Relaxed structures from a DFT study of Pt on In's site in InP (F-43m)

They can include metastable forms and reference structures, such as a clean host or a free molecule. Learned potentials proposed many of the starting structures, and made any amorphous part.

A periodic cell (In127P128Pt, charge +1, net moment 2 μB), relaxed in r2SCAN:
256
Lattice="-11.8135 11.8135 11.8135 11.8135 -11.8135 11.8135 11.8135 11.8135 -11.8135" pbc="T T T"
P 10.427 13.098 -10.428
In 11.807 8.937 -8.892
In 8.847 11.796 -8.848
P 7.38 7.388 -7.38
P 13.284 7.432 -7.415
P 10.33 10.345 -7.365
P 7.382 13.291 -7.382
In 5.904 5.904 -5.904
In 11.81 5.935 -5.927
In 8.851 8.856 -5.893
In 5.901 11.808 -5.901
In 8.86 14.761 -5.901
P 7.383 4.429 -4.43
P 13.286 4.449 -4.447
P 4.422 7.369 -4.422
P 10.336 7.387 -4.425
P 7.375 10.335 -4.421
P 4.427 13.294 -4.427
P 10.333 13.29 -4.418
In 8.858 5.904 -2.951
In 14.764 5.909 -2.955
In 2.95 11.813 -2.951
In 2.946 5.887 -2.946
In 5.897 8.851 -2.947
In 11.812 8.862 -2.944
In 8.852 11.814 -2.944
In 5.899 14.774 -2.95
In 2.947 17.745 -2.947
P 4.397 4.382 -1.471
P 10.339 4.431 -1.478
P 16.238 4.427 -1.476
P 1.473 7.369 -1.473
P 7.366 7.365 -1.473
P 13.292 7.383 -1.473
P 4.423 10.333 -1.474
P 10.329 10.334 -1.471
P 1.475 13.294 -1.475
P 7.373 13.295 -1.473
P 4.42 16.26 -1.475
P 1.466 19.239 -1.467
Pt 0 0 0
In 5.927 0 0
In 11.813 0 0
In 17.699 0 0
In 2.921 2.877 0.006
In 20.705 2.877 -0.005
In 8.868 2.952 0.001
In 14.757 2.952 0
In -0.001 5.886 0
In 5.886 5.879 0.003
In 11.813 5.907 0
In 17.74 5.879 -0.002
In 2.948 8.852 0
In 8.847 8.851 0
In -0.001 11.813 0
In 5.898 11.813 0
In 2.948 14.775 0
In 8.847 14.776 0.001
In -0.001 17.74 0
P 1.385 -1.285 1.386
P 7.395 -1.476 1.481
P 13.284 -1.48 1.485
P 19.178 -1.468 1.483
P 4.447 1.468 1.483
P 10.342 1.48 1.485
P 16.231 1.476 1.481
P 1.466 4.388 1.467
P 7.388 4.427 1.477
P 13.286 4.431 1.479
P 19.229 4.382 1.471
P -1.474 7.369 1.474
P 4.42 7.367 1.475
P 10.334 7.383 1.474
P 16.26 7.364 1.474
P 1.475 10.333 1.476
P 7.373 10.332 1.473
P -1.476 13.294 1.476
P 4.423 13.294 1.475
P 10.329 13.293 1.471
P 1.473 16.258 1.474
P -1.468 19.239 1.467
In 0.005 2.877 2.921
In -2.947 5.887 2.947
In 2.947 5.882 2.948
In 0 8.852 2.948
In 11.814 8.862 2.945
In 8.852 11.813 2.944
In -0.001 14.775 2.948
In 5.897 14.776 2.947
In -2.948 17.745 2.948
In 2.946 17.74 2.947
In 11.813 -2.963 2.966
In 17.706 -2.957 2.962
In 5.911 -2.948 2.953
In 2.965 0.018 2.966
In 8.869 -0.001 2.961
In 14.757 0.001 2.961
In 17.714 2.948 2.953
In 5.92 2.957 2.962
In 11.813 2.963 2.966
In 8.862 5.909 2.955
In 14.768 5.904 2.951
In 5.899 8.853 2.95
In -2.952 11.813 2.951
In 2.95 11.814 2.951
P 7.383 -4.429 4.431
P 13.286 -4.449 4.447
P 4.431 -1.478 4.431
P 10.34 -1.482 4.44
P 16.234 -1.478 4.438
P 1.482 1.468 4.448
P 7.392 1.478 4.438
P 13.286 1.482 4.44
P -1.472 4.382 4.398
P 4.432 4.425 4.433
P 10.339 4.449 4.447
P 16.243 4.429 4.431
P -4.423 7.369 4.423
P 1.475 7.367 4.421
P 7.382 7.384 4.43
P 13.289 7.387 4.425
P -1.475 10.333 4.424
P 4.427 10.332 4.428
P 10.333 10.337 4.418
P -4.428 13.294 4.428
P 1.474 13.294 4.424
P 7.375 13.292 4.421
P -1.476 16.26 4.421
P 4.422 16.257 4.423
In 5.904 -5.904 5.904
In 8.863 -2.961 5.914
In 14.76 -2.962 5.916
In 2.953 -2.948 5.912
In -0.001 0 5.928
In 5.911 0.005 5.912
In 11.813 0 5.916
In 2.962 2.957 5.92
In 8.866 2.962 5.916
In 14.763 2.961 5.914
In -5.905 5.904 5.904
In 0.002 5.879 5.886
In 5.909 5.91 5.91
In 11.815 5.935 5.927
In -2.948 8.851 5.898
In 2.949 8.853 5.9
In 8.86 8.866 5.902
In -5.902 11.808 5.902
In -0.001 11.813 5.898
In 5.901 11.819 5.902
In -2.951 14.774 5.9
In 2.947 14.776 5.898
In 8.851 14.771 5.894
P 4.43 -4.429 7.384
P 10.338 -4.446 7.393
P 1.48 -1.476 7.395
P 7.385 -1.481 7.386
P 13.287 -1.481 7.39
P 4.437 1.478 7.393
P 10.338 1.481 7.39
P -4.431 4.429 7.384
P 1.476 4.427 7.388
P 7.39 4.444 7.391
P 13.288 4.446 7.393
P -7.381 7.388 7.381
P -1.474 7.364 7.367
P 4.429 7.384 7.383
P 10.342 7.432 7.416
P -4.422 10.335 7.376
P 1.472 10.332 7.374
P 7.382 10.336 7.383
P -7.383 13.291 7.382
P -1.474 13.295 7.374
P 4.42 13.292 7.376
P 10.33 13.281 7.366
P 7.38 16.239 7.381
In -0.001 8.85 8.848
In -8.848 11.796 8.848
In 8.847 11.831 8.848
In 0 14.776 8.848
In 8.865 -5.931 8.866
In 5.913 -2.961 8.864
In 11.813 -2.961 8.865
In 2.961 -0.001 8.87
In 8.862 0.001 8.863
In 0 2.952 8.869
In 5.915 2.962 8.867
In 11.813 2.961 8.865
In -2.952 5.904 8.859
In 2.954 5.909 8.863
In 8.866 5.927 8.867
In -5.894 8.856 8.852
In 5.901 8.866 8.861
In 11.819 8.937 8.892
In -2.945 11.814 8.853
In 2.943 11.813 8.853
In -5.902 14.761 8.86
In 5.893 14.771 8.852
P 10.346 -7.426 10.347
P 7.393 -4.446 10.339
P 4.439 -1.482 10.341
P 10.337 -1.48 10.338
P 1.484 1.48 10.343
P 7.389 1.481 10.339
P -1.479 4.431 10.34
P 4.446 4.449 10.34
P 10.339 4.445 10.34
P -4.426 7.387 10.337
P 1.473 7.383 10.335
P 7.415 7.432 10.343
P -7.366 10.345 10.331
P -1.472 10.334 10.329
P 4.418 10.337 10.333
P -4.419 13.29 10.333
P 1.47 13.293 10.329
P 7.365 13.281 10.331
P 10.427 10.528 10.428
P -10.428 13.099 10.428
In 2.965 -2.963 11.814
In 8.865 -2.961 11.814
In -0.001 0 11.814
In 5.915 0 11.814
In 2.965 2.963 11.813
In 8.865 2.961 11.814
In -5.928 5.935 11.811
In -0.001 5.907 11.814
In 5.927 5.935 11.816
In -8.893 8.937 11.808
In -2.945 8.862 11.813
In 2.944 8.862 11.814
In 8.892 8.937 11.819
P 1.484 -1.48 13.285
P 7.389 -1.481 13.288
P 4.439 1.482 13.287
P -4.447 4.449 13.287
P 1.478 4.431 13.287
P 7.393 4.446 13.289
P -7.416 7.432 13.285
P -1.474 7.383 13.292
P 4.425 7.387 13.29
In 5.915 -2.962 14.761
In 2.961 0.001 14.758
In -0.001 2.952 14.758
In 5.913 2.961 14.764
In -2.955 5.909 14.765
In 2.95 5.904 14.769
P 4.437 -1.479 16.235
P 1.48 1.476 16.232
P -1.477 4.427 16.239
P 4.43 4.429 16.244
In 2.962 -2.957 17.707
In -0.001 0 17.699
In 2.953 2.948 17.715
In -0.003 5.879 17.741
P 1.482 -1.468 19.179
P 1.471 4.382 19.229
In -0.006 2.877 20.706

A periodic cell (In127P128Pt, net moment 3 μB), relaxed in r2SCAN:
256
Lattice="-11.8135 11.8135 11.8135 11.8135 -11.8135 11.8135 11.8135 11.8135 -11.8135" pbc="T T T"
In 11.813 8.861 -8.86
In 8.86 11.813 -8.86
P 7.383 7.384 -7.383
P 13.288 7.383 -7.381
P 10.336 10.336 -7.383
P 7.382 13.288 -7.381
In 5.909 5.909 -5.9
In 11.81 5.909 -5.901
In 17.718 5.905 -5.907
In 8.86 8.86 -5.903
In 14.752 8.86 -5.893
In 5.909 11.811 -5.901
In 11.81 11.811 -5.9
In 8.859 14.753 -5.893
P 13.289 4.43 -4.43
P 7.388 4.452 -4.408
P 4.452 7.388 -4.408
P 10.333 7.387 -4.422
P 16.241 7.383 -4.428
P 7.386 10.334 -4.422
P 13.267 10.332 -4.408
P 4.43 13.29 -4.429
P 10.331 13.268 -4.408
P 7.382 16.242 -4.428
In 5.909 2.96 -2.951
In 11.81 2.959 -2.95
In 17.718 2.953 -2.955
In 2.959 5.909 -2.951
In 14.76 5.909 -2.95
In 2.959 11.811 -2.95
In 5.909 14.761 -2.95
In 2.952 17.719 -2.955
In 8.854 5.947 -2.913
In 5.946 8.854 -2.913
In 11.773 8.866 -2.913
In 8.865 11.774 -2.913
P 1.485 1.485 -1.475
P 7.383 1.477 -1.476
P 13.288 1.478 -1.477
P 19.195 1.477 -1.476
P 10.333 4.437 -1.473
P 16.241 4.432 -1.477
P 4.452 4.452 -1.471
P 1.477 7.384 -1.476
P 13.282 7.386 -1.473
P 4.437 10.334 -1.473
P 1.478 13.288 -1.477
P 7.386 13.283 -1.473
P 4.431 16.242 -1.477
P 1.477 19.196 -1.476
P 7.496 7.497 -1.363
P 10.223 10.224 -1.363
In 0.004 0.005 0
In 5.907 0 0
In 11.812 0 0.001
In 17.715 0.005 0.001
In 2.967 2.967 0.001
In 8.86 2.957 0
In 14.752 2.967 0
In 0 5.907 0
In 5.946 5.947 -0.006
In 11.773 5.946 0.006
In 2.956 8.86 0
Pt 8.86 8.86 0
In 14.762 8.86 0
In 0 11.813 0.001
In 5.946 11.774 0.006
In 11.773 11.774 -0.006
In 2.967 14.753 0
In 8.86 14.763 0
In 0.004 17.715 0.001
P 10.223 7.497 1.364
P 7.496 10.223 1.364
P 1.477 -1.476 1.477
P 7.381 -1.478 1.479
P 13.29 -1.477 1.478
P 19.194 -1.474 1.476
P -1.476 1.478 1.477
P 4.431 1.479 1.478
P 10.336 1.477 1.476
P 16.234 1.485 1.476
P 1.478 4.432 1.478
P 7.386 4.437 1.474
P 13.267 4.452 1.472
P -1.479 7.381 1.479
P 4.437 7.387 1.474
P 1.477 10.336 1.476
P 13.282 10.334 1.474
P -1.477 13.291 1.478
P 4.452 13.268 1.472
P 10.333 13.283 1.474
P 1.485 16.235 1.476
P -1.475 19.195 1.476
In 8.865 5.946 2.914
In 5.946 8.866 2.914
In 11.773 8.854 2.914
In 8.854 11.774 2.914
In 5.901 -2.953 2.959
In 11.818 -2.954 2.959
In 17.72 -2.954 2.954
In 2.953 0.001 2.955
In 8.86 0 2.953
In 14.766 0.001 2.955
In 0.001 2.953 2.955
In 5.909 2.959 2.951
In 11.81 2.959 2.951
In 17.718 2.954 2.955
In -2.954 5.902 2.959
In 2.959 5.91 2.951
In 14.76 5.909 2.951
In 0 8.861 2.953
In -2.955 11.818 2.959
In 2.959 11.811 2.951
In 0.001 14.766 2.955
In 5.909 14.76 2.951
In -2.954 17.72 2.954
In 2.953 17.718 2.955
P 7.382 -4.43 4.431
P 13.298 -4.429 4.439
P 4.421 -1.478 4.439
P 10.337 -1.477 4.431
P 16.245 -1.476 4.432
P 1.474 1.475 4.434
P 7.382 1.479 4.428
P 13.287 1.48 4.428
P -1.478 4.422 4.439
P 4.43 4.43 4.43
P 16.239 4.432 4.428
P 10.331 4.452 4.408
P -4.431 7.382 4.431
P 1.478 7.383 4.428
P 7.386 7.387 4.423
P 13.267 7.388 4.408
P -1.477 10.338 4.431
P 4.452 10.332 4.408
P 10.333 10.334 4.423
P -4.43 13.299 4.439
P 1.48 13.288 4.428
P 7.388 13.268 4.408
P -1.477 16.245 4.432
P 4.432 16.239 4.428
In 11.814 -5.908 5.907
In 8.859 -2.953 5.907
In 14.78 -2.953 5.921
In 5.905 0.001 5.907
In 11.814 0.001 5.907
In 2.952 2.953 5.907
In 8.859 2.967 5.893
In 14.766 2.954 5.907
In 0.001 5.905 5.907
In 5.909 5.91 5.901
In 11.81 5.909 5.901
In 17.718 5.905 5.907
In -2.954 8.86 5.907
In 2.967 8.86 5.893
In 8.86 8.86 5.903
In 14.752 8.86 5.893
In -5.909 11.815 5.907
In 0.001 11.815 5.907
In 5.909 11.811 5.901
In 11.81 11.811 5.901
In -2.954 14.78 5.921
In 2.953 14.766 5.906
In 8.86 14.753 5.893
P 13.293 -7.381 7.386
P 10.336 -4.431 7.383
P 7.383 -1.476 7.383
P 13.292 -1.476 7.386
P 4.426 1.475 7.386
P 10.335 1.485 7.375
P 1.474 4.426 7.386
P 7.382 4.432 7.382
P 13.287 4.432 7.38
P -1.476 7.383 7.383
P 4.431 7.383 7.382
P 10.336 7.384 7.383
P 16.234 7.384 7.375
P -4.432 10.337 7.383
P 1.485 10.335 7.375
P 7.383 10.336 7.383
P -7.382 13.294 7.386
P -1.477 13.292 7.386
P 4.432 13.288 7.38
P 7.384 16.235 7.375
In 11.814 -8.86 8.859
In 8.859 -5.912 8.855
In 5.906 -2.953 8.861
In 11.813 -2.954 8.861
In 2.947 -0.002 8.863
In 8.86 0.005 8.855
In -0.003 2.947 8.863
In 5.905 2.953 8.859
In 11.814 2.954 8.859
In -2.953 5.907 8.861
In 2.953 5.905 8.859
In 8.86 5.907 8.86
In -5.912 8.86 8.855
In 0.004 8.861 8.855
In 5.907 8.861 8.86
In 11.813 8.86 8.86
In -8.86 11.815 8.859
In -2.955 11.813 8.861
In 2.953 11.815 8.859
In 8.859 11.813 8.86
P 10.336 -7.384 10.336
P 7.384 -4.432 10.335
P 4.429 -1.477 10.337
P 10.335 -1.475 10.335
P 1.454 1.455 10.342
P 7.383 1.477 10.336
P -1.478 4.43 10.338
P 4.421 4.422 10.338
P 10.337 4.429 10.337
P -4.433 7.385 10.335
P 1.477 7.383 10.336
P 7.381 7.381 10.338
P -7.385 10.337 10.336
P -1.475 10.336 10.335
P 4.429 10.338 10.337
P 10.338 10.339 10.338
In 8.859 -8.86 11.814
In 5.906 -5.906 11.814
In 8.859 -2.953 11.814
In 5.906 0 11.813
In 2.939 2.94 11.814
In 8.86 2.953 11.814
In -5.907 5.907 11.814
In -0.001 5.907 11.813
In 5.901 5.902 11.813
In -8.861 8.86 11.814
In -2.954 8.86 11.814
In 2.953 8.86 11.814
In 8.86 8.86 11.814
P 7.383 -7.384 13.291
P 4.429 -4.43 13.29
P 7.384 -1.475 13.293
P 4.427 1.475 13.291
P -4.43 4.429 13.29
P 1.474 4.428 13.291
P 7.382 4.429 13.29
P -7.385 7.383 13.292
P -1.475 7.385 13.293
P 4.429 7.382 13.29
In 5.906 -2.954 14.767
In 2.947 -0.003 14.764
In -0.003 2.948 14.764
In 5.905 2.954 14.769
In -2.955 5.907 14.767
In 2.953 5.905 14.769
P 4.427 -1.476 16.242
P 1.476 1.476 16.243
P -1.477 4.428 16.242
P 4.432 4.432 16.248
In 2.953 2.954 17.721
P 1.474 -1.476 19.195
P -1.477 1.475 19.195

A periodic cell (In127P128Pt, charge -1, net moment 2 μB), relaxed in r2SCAN:
256
Lattice="-11.8135 11.8135 11.8135 11.8135 -11.8135 11.8135 11.8135 11.8135 -11.8135" pbc="T T T"
P 13.288 10.337 -10.338
In 11.81 8.86 -8.859
In 8.861 11.817 -8.86
P 7.385 7.383 -7.382
P 13.285 7.381 -7.382
P 10.336 10.339 -7.385
In 5.91 5.91 -5.894
In 11.801 5.915 -5.895
In 17.709 5.906 -5.9
In 8.857 8.866 -5.898
In 14.747 8.864 -5.893
In 5.91 11.81 -5.906
P 13.283 4.431 -4.429
P 7.394 4.46 -4.4
P 4.47 7.397 -4.397
P 10.329 7.39 -4.422
P 16.226 7.38 -4.422
P 7.387 10.349 -4.431
P 13.265 10.336 -4.416
P 4.433 13.291 -4.43
In 5.91 2.966 -2.95
In 17.709 2.96 -2.954
In 8.884 11.837 -2.977
In 5.91 14.766 -2.95
In 11.801 2.964 -2.945
In 2.977 5.911 -2.949
In 14.728 5.925 -2.935
In 8.843 5.971 -2.889
In 5.995 8.844 -2.888
In 11.738 8.905 -2.909
In 2.975 11.803 -2.943
In 2.954 17.719 -2.95
P 1.488 1.489 -1.474
P 7.385 1.478 -1.477
P 13.285 1.478 -1.479
P 19.192 1.483 -1.477
P 10.329 4.438 -1.47
P 16.226 4.438 -1.479
P 4.47 4.462 -1.462
P 1.49 7.385 -1.474
P 13.237 7.395 -1.465
P 4.458 10.335 -1.474
P 1.487 13.283 -1.473
P 7.387 13.292 -1.489
P 4.431 16.245 -1.474
P 1.474 19.197 -1.475
P 10.175 10.303 -1.443
P 7.548 7.539 -1.321
In 0.005 0.009 -0.002
In 5.909 0.001 -0.003
In 11.81 0.001 0
In 17.715 0.005 0.001
In 2.978 2.975 -0.005
In 8.857 2.962 0.006
In 14.747 2.966 0.004
In 0.008 5.911 -0.004
In 17.706 5.911 -0.001
In 5.995 5.971 -0.015
In 11.738 5.951 0.045
In 2.983 8.86 0
Pt 9.015 8.86 0
In 14.73 8.86 0
In 5.995 11.749 0.016
In 0.008 11.809 0.004
In 11.738 11.769 -0.044
In 2.978 14.745 0.006
In 8.857 14.759 -0.005
In 0.005 17.711 0.002
P 7.548 10.181 1.321
P 10.175 7.417 1.444
P 7.382 -1.478 1.479
P 13.288 -1.478 1.477
P 19.196 -1.474 1.475
P -1.476 1.482 1.474
P 4.431 1.475 1.475
P 10.336 1.475 1.479
P 16.233 1.483 1.474
P 1.487 4.437 1.473
P 7.387 4.428 1.489
P 13.265 4.444 1.476
P -1.473 7.389 1.472
P 4.458 7.386 1.475
P 16.226 7.387 1.473
P 1.49 10.335 1.475
P 13.237 10.325 1.466
P -1.475 13.287 1.478
P 4.47 13.258 1.463
P 10.329 13.282 1.47
P 1.488 16.231 1.475
P -1.476 19.191 1.476
In 0.006 2.961 2.947
In 2.975 5.917 2.943
In 11.738 8.815 2.909
In 0.008 8.864 2.949
In 5.995 8.876 2.889
In 8.843 11.749 2.889
In 2.977 11.81 2.95
In 5.902 -2.953 2.959
In 11.819 -2.956 2.962
In 17.722 -2.956 2.955
In 2.954 0.001 2.95
In 8.861 0 2.957
In 14.767 -0.003 2.955
In 11.815 2.949 2.96
In 5.91 2.954 2.951
In 17.714 2.956 2.951
In 8.884 5.883 2.978
In 14.751 5.906 2.954
In -2.957 11.817 2.958
In 0.003 14.764 2.956
In 5.91 14.754 2.951
In -2.957 17.717 2.955
In 2.952 17.717 2.956
P 7.378 -4.431 4.436
P 13.301 -4.428 4.443
P 4.42 -1.48 4.436
P 10.337 -1.479 4.436
P 16.245 -1.479 4.429
P 1.479 1.481 4.423
P 7.38 1.471 4.436
P 13.293 1.47 4.434
P 19.193 1.482 4.425
P -1.474 4.446 4.414
P 4.433 4.43 4.431
P 16.237 4.432 4.428
P 1.487 7.387 4.423
P 7.387 7.371 4.432
P 13.265 7.384 4.417
P -1.475 10.338 4.427
P 4.47 10.323 4.398
P 10.329 10.33 4.422
P -4.431 13.299 4.439
P 1.486 13.285 4.425
P 7.394 13.26 4.401
P -1.476 16.243 4.432
P 4.432 16.238 4.428
P 10.344 4.398 4.462
In 11.817 -5.909 5.91
In 8.857 -2.955 5.912
In 14.792 -2.959 5.929
In 0.002 0.007 5.903
In 5.901 -0.003 5.91
In 11.819 -0.007 5.915
In 8.859 2.935 5.926
In -2.954 2.972 5.888
In 2.954 2.956 5.904
In 14.768 2.951 5.91
In 0.006 5.914 5.899
In 5.91 5.91 5.906
In 11.815 5.9 5.911
In 17.714 5.91 5.904
In -2.956 8.862 5.902
In 2.978 8.866 5.885
In 8.857 8.854 5.899
In 14.747 8.857 5.894
In 0.003 11.816 5.904
In 5.91 11.81 5.895
In 11.801 11.805 5.896
In 8.856 14.749 5.889
In -2.958 14.785 5.925
In 2.95 14.769 5.909
P 13.3 -7.378 7.389
P 10.338 -4.431 7.387
P 7.377 -1.481 7.389
P 13.3 -1.48 7.391
P -1.469 1.508 7.352
P 4.424 1.475 7.386
P 10.34 1.461 7.4
P -4.433 4.436 7.378
P 1.479 4.437 7.38
P 7.38 4.425 7.389
P 13.293 4.426 7.391
P -1.476 7.386 7.378
P 4.431 7.386 7.385
P 10.336 7.381 7.386
P 16.233 7.387 7.378
P -4.435 10.338 7.378
P 1.488 10.335 7.371
P 7.385 10.337 7.383
P -7.382 13.296 7.386
P -1.476 13.292 7.383
P 4.432 13.288 7.378
P 7.382 16.235 7.375
In 11.817 -8.858 8.858
In 8.856 -5.911 8.856
In 5.892 -2.954 8.865
In 11.822 -2.957 8.865
In 2.937 0.001 8.86
In 8.857 -0.01 8.87
In 11.819 2.945 8.867
In 0.002 2.957 8.854
In 5.901 2.951 8.863
In -2.953 5.907 8.857
In 2.954 5.91 8.859
In 8.861 5.903 8.861
In -5.911 8.86 8.855
In 0.005 8.862 8.851
In 5.909 8.863 8.859
In 11.81 8.86 8.859
In -2.957 11.815 8.857
In 2.952 11.816 8.857
In 8.856 11.817 8.859
P 10.338 -7.38 10.336
P 7.378 -4.432 10.335
P 4.412 -1.48 10.341
P 10.34 -1.482 10.342
P 1.452 1.463 10.338
P 7.377 1.471 10.341
P -1.478 4.432 10.335
P 4.42 4.424 10.34
P 10.337 4.424 10.34
P -4.431 7.385 10.335
P 1.474 7.385 10.337
P 7.382 7.381 10.339
P -7.385 10.337 10.335
P -1.476 10.336 10.331
P 4.428 10.338 10.337
P 10.337 10.342 10.338
In 8.857 -8.855 11.812
In 8.856 -2.953 11.814
In 5.892 -0.005 11.815
In 2.934 2.94 11.81
In 8.857 2.948 11.815
In -5.905 5.906 11.816
In -0.003 5.906 11.814
In 5.902 5.902 11.813
In -8.861 8.86 11.814
In -2.952 8.86 11.814
In 2.952 8.86 11.814
In 8.861 8.86 11.814
P 7.377 -7.378 13.286
P 7.378 -1.475 13.292
P 4.413 1.469 13.293
P -4.429 4.429 13.291
P 1.472 4.429 13.293
P 7.378 4.424 13.291
P -7.385 7.383 13.292
P -1.476 7.385 13.296
P 4.428 7.382 13.291
In 2.914 -0.018 14.749
In 8.857 -5.897 14.757
In 5.892 -2.952 14.763
In -0.012 2.942 14.759
In 5.896 2.947 14.768
In -2.957 5.905 14.77
In 2.952 5.904 14.77
P 7.377 -4.426 16.238
P 4.413 -1.474 16.236
P 1.469 1.476 16.243
P -1.476 4.429 16.244
P 4.432 4.432 16.249
In 5.896 0.001 17.714
In 2.95 2.951 17.718
P 1.472 -1.474 19.196
P -1.476 1.477 19.196
In 2.952 0.003 20.671
